We ran HSEsol on a (010)-oriented surface of orthorhombic VNiGe (space group Pnma) (3.6 Å slab) (remark: doubtful: it includes the strain energy of another functional's geometry) and found that its E_surf is 2.17 J m⁻².
We ran DFT-HSE06 on a (111)-oriented surface of L12 Cu₃Zn (8.4 Å slab) (remark: doubtful: it includes the strain energy of another functional's geometry) and found that its E_surf is 1.20 J m⁻².
When a (112̄0)-oriented surface of trigonal Nb₁₀Ge₇ (space group P3̄1m) (7.8 Å slab) is calculated with DFT-HSE06 (remark: doubtful: it includes the strain energy of another functional's geometry), the E_surf is 2.30 J m⁻².
We ran DFT-r2SCAN on a (010)-oriented surface of orthorhombic zinc(II) selenide (space group Pmmn) (12.3 Å slab) and found that its E_surf is 0.23 J m⁻². In the lab, ZnSe (F-43m) shows a surface energy of 0.6 J/m² ((110) face, fracture energy, fracture experiments).
When a (101̄0)-oriented surface of trigonal cobalt antimonate (space group P3̄1m) (9.0 Å slab) is calculated with DFT-r2SCAN (remark: not the ground state), the E_surf is 2.27 J m⁻².
We ran SG4 on a (001)-oriented surface of orthorhombic Ba₂Pb (space group Pnma) (21.2 Å slab) (remark: doubtful: it includes the strain energy of another functional's geometry) and found that its E_surf is 0.71 J m⁻².
When a (110)-oriented surface of half-Heusler ScNiSb (space group F4̄3m) (6.4 Å slab) is calculated with PET-OMat-S (machine-learned potential), the E_surf is 1.34 J m⁻².
When the (110) surface of Sc4RhPd3 (space group P4/mmm) (11.3 Å film) is calculated with DFT-HSE06 (remark: doubtful: it includes the strain energy of another functional's geometry), the E_surf is 1.27 J m⁻².
When a (100)-oriented surface of orthorhombic CdZn₂Te₃ (space group Cmc2₁) (19.7 Å slab) is calculated with GAM (remark: doubtful: it includes the strain energy of another functional's geometry), the E_surf is 0.14 J m⁻².
We ran optB86b-vdW on a (110)-oriented surface of tetragonal AuSn₄ (space group I4₁/a) (8.8 Å slab) (remark: doubtful: it includes the strain energy of another functional's geometry) and found that its E_surf is 0.57 J m⁻².
When the (111) surface of Rb2OsF6 (space group Fm-3m) (14.9 Å film) is calculated with SevenNet-l3i5 (machine-learned potential), the E_surf is 0.13 J m⁻².
We ran DFT-HSE06 on the (11-20) surface of InAlPSb (space group P3m1) (4.2 Å film) and found that its E_surf is 0.39 J m⁻².